An O atom (bonded to 1 In, 1 Ga and 2 Zn; 3.81 Å from the defect) at interstitial H (charge -1; as a hydroxyl; nearest metals Zn at 2.4 Å, Zn at 2.5 Å, Zn at 2.7 Å, In at 3.2 Å and Ga at 3.3 Å) in a-InGaZnO4 at a low density of 5.53 g/cm³ was studied in DFT-r2SCAN (remark: such values missed their lab check; a learned potential made the glass; it may ionize in a larger cell; metals trap two of the electrons, and in HSE06 such forms are almost never as stable as charge +1; includes a lasting rearrangement of the glass), where its C_Q(¹⁷O) equals -2.50 MHz and its electric-field-gradient (EFG) asymmetry η equals 0.81.